Calculated properties

r2SCAN gives inverse spinel copper(II) gallate (space group Imma, #74) a m*_DOS (electrons) of 22 m₀, an effective density of states in the conduction band at room temperature of 2.6e+21 per cm³, an energy of the next same-spin conduction band above the lowest conduction band of 0.01 eV, a mh* of 4.0 m₀, a hole DOS effective mass of 4.0 m₀ and an effective density of states at the valence band edge at room temperature of 2e+20 per cm³.

r²SCAN+U predicts that Ba2Ti5O9 (space group Pmm2, #25) has a m*_DOS (electrons) of 1.0 m₀, an effective density of states in the conduction band at room temperature of 2.5e+19 per cm³, an energy of the next same-spin conduction band above the lowest conduction band of 0.15 eV, a mh* of 1.0 m₀, a hole DOS effective mass of 0.96 m₀ and an effective density of states at the valence band edge at room temperature of 2.3e+19 per cm³.

r2SCAN gives Nb3O7F (space group Pnma) a m*_DOS (electrons) of 1.3 m₀, an effective density of states in the conduction band at room temperature of 3.7e+19 per cm³, an energy of the next conduction band above the lowest one of 0.00 eV, a mh* of 3.2 m₀, a hole DOS effective mass of 5.7 m₀ and an effective density of states at the valence band edge at room temperature of 3.5e+20 per cm³.

r²SCAN+rVV10 gives CsAuTe (space group Pmma, #51) a m*_DOS (electrons) of 0.46 m₀, an effective density of states in the conduction band at room temperature of 7.9e+18 per cm³, an energy of the next conduction band above the lowest one of 0.56 eV, a mh* of 0.76 m₀, a hole DOS effective mass of 0.73 m₀ and an effective density of states at the valence band edge at room temperature of 1.6e+19 per cm³.

r2SCAN predicts that CuSnSeF (space group P4/nmm, #129) has a m*_DOS (electrons) of 0.88 m₀, an effective density of states in the conduction band at room temperature of 2.1e+19 per cm³, an energy of the next conduction band above the lowest one of 1.07 eV, a mh* of 0.70 m₀, a hole DOS effective mass of 3.2 m₀ and an effective density of states at the valence band edge at room temperature of 1.4e+20 per cm³.

r²SCAN+rVV10 gives RbGdSeS (space group R3m, #160) a m*_DOS (electrons) of 1.1 m₀, an effective density of states in the conduction band at room temperature of 3e+19 per cm³, an energy of the next same-spin conduction band above the lowest conduction band of 0.26 eV, a mh* of 0.92 m₀, a hole DOS effective mass of 1.7 m₀ and an effective density of states at the valence band edge at room temperature of 5.6e+19 per cm³.

r2SCAN gives BaAl4O7 (space group Pnma, #62) a m*_DOS (electrons) of 0.42 m₀, an effective density of states in the conduction band at room temperature of 6.9e+18 per cm³, an energy of the next conduction band above the lowest one of 1.07 eV, a mh* of 9.1 m₀, a hole DOS effective mass of 12 m₀ and an effective density of states at the valence band edge at room temperature of 1.1e+21 per cm³.

r²SCAN+rVV10 gives Rb2CuBrCl3 (space group Aea2, #41) a m*_DOS (electrons) of 12 m₀, an effective density of states in the conduction band at room temperature of 1e+21 per cm³, an energy of the next same-spin conduction band above the lowest conduction band of 0.00 eV, a mh* of 1.1 m₀, a hole DOS effective mass of 1.5 m₀ and an effective density of states at the valence band edge at room temperature of 4.5e+19 per cm³.